Simulation summary

Zr5Ni4Al(210) (#83) (no spin) was studied in r2SCAN, where its electron work function equals 3.66 eV.
Ag2Au2In(11-3) (#15) was studied in r2SCAN, where its electron work function equals 4.53 eV.
Within PBEsol, the (001) surface of TiCd (P4/nmm) is found to have an electron work function of 4.17 eV.
Within r2SCAN, Nb8Ru(101) (#139) is found to have an electron work function of 3.62 eV.
Li5Sn2(10-14) (#166) was studied in r2SCAN+rVV10, where its electron work function equals 3.34 eV.
YRh2B2C(110) (#139) was studied in r2SCAN, where its electron work function equals 3.79 eV.
The (001) surface of Na8Cd (I4/mmm) was studied in r2SCAN+rVV10, where its electron work function equals 2.83 eV.
CuAsTe(010) (#62) was studied in r2SCAN+rVV10, where its electron work function equals 5.00 eV.